compound  space group  system  theory  remark  surface energy [J/m2]  experiment
YNb2B6  P6/mmm  (10-10) surface, 14.1 Å film  GGA-PBEsol  -  3.9  -
tetragonal Ni₇HfAs₂  I4/mmm  (100) surface, 7.4 Å thick layer  GGA-PBEsol  -  1.7  -
Ti4N3  I4/mmm  (100) surface, 10.4 Å film  N12  doubtful: it includes the strain energy of another functional's geometry  1.6  -
monoclinic BiAlCa₂O₆  P2₁/c  (010) surface, 8.4 Å thick layer  r2SCAN+D3(BJ)-ATM  -  1.6  -
hcp Sn  -  (11-20) surface, 10.1 Å thick layer  PET-MAD-S 1.6 (machine-learned potential)  -  0.3  Sn (I41/amd): mean surface energy = 0.685 J/m² (in Sn vapour, wire stretching)
monoclinic VK₂Br₆  C2/m  (001) surface, 11.8 Å thick layer  GGA-PBEsol  -  0.1  -
tetragonal GaCuHf₄  P4/mcc  (101) surface, 8.1 Å thick layer  r²SCAN  -  1.9  -
hexagonal In₃Ti₂Hf₃  P6₃/mcm  (11-20) surface, 8.2 Å thick layer  HSE12s  doubtful: it includes the strain energy of another functional's geometry  1.9  -
orthorhombic Cd₃Mg₂S₅  Imm2  (010) surface, 10.2 Å thick layer  HSE  -  0.6  -
rhombohedral ScYLa₂  R3m  (11-20) surface, 5.3 Å thick layer  BEEF-vdW  doubtful: it includes the strain energy of another functional's geometry  1.0  -
rhombohedral Cd₃BeS₂Te₂  R3m  (11-20) surface, 10.5 Å thick layer  HSE  -  0.2  -
MgCu2Zn4  R-3m  (0001) surface, 6.2 Å film  DFT-LDA  doubtful: it includes the strain energy of another functional's geometry  1.3  -
trigonal Te  P3₁21  (0001) surface, 11.9 Å thick layer  MS2  doubtful: it includes the strain energy of another functional's geometry  0.3  -
orthorhombic ZnCd₄Se₂Te₃  Imm2  (010) surface, 4.4 Å thick layer  r2SCAN+SOC  doubtful: it includes the strain energy of another functional's geometry  0.3  -
orthorhombic AgPd₄  Immm  (010) surface, 7.8 Å thick layer  N12  doubtful: it includes the strain energy of another functional's geometry  1.5  -
Al2SSe2  Imm2  (010) surface, 11.3 Å film  HISS  doubtful: it includes the strain energy of another functional's geometry  0.6  -
orthorhombic In₂Rh₃Mg  Cmmm  (010) surface, 13.4 Å thick layer  GGA-PBEsol  -  1.7  -
orthorhombic Ni₂V₄P₃  Amm2  (010) surface, 15.7 Å thick layer  HSE  doubtful: it includes the strain energy of another functional's geometry  2.2  -
orthorhombic Sn₂Ir₂Ba  Fddd  (010) surface, 11.5 Å thick layer  r2SCAN+D3(BJ)  -  1.2  -
tetragonal Pd₅Hf₃  P4/mmm  (110) surface, 4.8 Å thick layer  WC  doubtful: it includes the strain energy of another functional's geometry  1.8  -
orthorhombic Ga₂Ag₃Au₈  Cmmm  (110) surface, 13.9 Å thick layer  HSE  doubtful: it includes the strain energy of another functional's geometry  0.7  -
IrRh3  Pm-3m  (111) surface, 6.6 Å film  r²SCAN  -  2.3  -
rhombohedral Sn₂MgAs₂  R-3m  (11-20) surface, 4.0 Å thick layer  GGA-PBEsol  -  0.6  -
orthorhombic AgPtLa₂Mg₄  Amm2  (010) surface, 6.6 Å thick layer  PET-OMat-S (machine-learned potential)  -  0.8  -
tetragonal PdCs₂I₂Cl₄  I4/mmm  (100) surface, 8.0 Å thick layer  r²SCAN  -  0.1  -
cubic InAuPdY  F-43m  (110) surface, 7.2 Å thick layer  r²SCAN  -  1.0  -
cubic SnAgPd₂  Fm-3m  (110) surface, 9.0 Å thick layer  HSE  doubtful: it includes the strain energy of another functional's geometry  1.0  -
tetragonal Ni₅Fe₄  I4/mmm  (100) surface, 11.3 Å thick layer  GGA-PBEsol  -  2.8  -
tetragonal NiLaAs₂  P4/nmm  (100) surface, 7.9 Å thick layer  PET-OMat-S (machine-learned potential)  -  0.7  -
TiNbWAl  P4mm  (110) surface, 4.6 Å film  rev-vdW-DF2  doubtful: it includes the strain energy of another functional's geometry  2.4  -
tetragonal Pd₄CaGe₂  P4₂/mnm  (001) surface, 7.7 Å thick layer  r²SCAN  -  1.4  -
monoclinic ZrHg₃Se₂Br₆  P2₁/c  (001) surface, 13.5 Å thick layer  MACE-MPA-0 (machine-learned potential)  -  0.2  -